Simulation summary

Q: What does r2SCAN meta-GGA give for FeMn2CoNi8 [P-31m]?
A: The magnetic moment is 1.4 μB/atom.

Q: What does r2SCAN+D3(BJ) give for HfVS2Se2 [Pm]?
A: The magnetic moment is 0.2 μB/atom.

Task: estimate the HSE06 hybrid DFT result for FeCo2Pt5Ni2 [P4/mmm].
Answer: magnetic moment 1.1 μB/atom

Q: What does HSE06 hybrid DFT give for Mn3Co7 (101) [P4/mmm] (7.2 Å thick) (remark: not the ground state; doubtful: the run may have ended in a false, metastable or unconverged electronic or spin state)?
A: The magnetic moment is 2.4 μB/atom.

Task: estimate the HISS result for the (001) surface of FeCo2 [C2/m] (11.9 Å film).
Answer: magnetic moment 2.3 μB/atom

Q: What does DFT (PBEsol) give for the (001) surface of Ni4ZnO5 [Immm] (7.3 Å film) (remark: not the ground state)?
A: The magnetic moment is 0.5 μB/atom.

Task: estimate the r2SCAN meta-GGA result for Co2AgAl (11-20) [P3m1] (4.0 Å thick).
Answer: magnetic moment 1.0 μB/atom

Task: estimate the r2SCAN meta-GGA result for Ti5Mn4Fe [P4/mmm] (remark: doubtful).
Answer: magnetic moment 0.4 μB/atom